{"formula": "Ge (Fd-3m) with Ga on 0.781% of the Ge sites (3.4×10²⁰ cm⁻³)", "case": "periodic array of neutral dopants, at the undoped r2SCAN lattice, no spin-orbit coupling, conduction band edge taken at L", "xc": "r2SCAN meta-GGA", "remark": "the same calculation in HSE06 missed its lab check", "doping-induced increase in optical bandgap [eV]": 0.397, "hole Drude effective mass [m0]": 0.268, "unscreened plasma energy ħω_p [eV]": 1.33}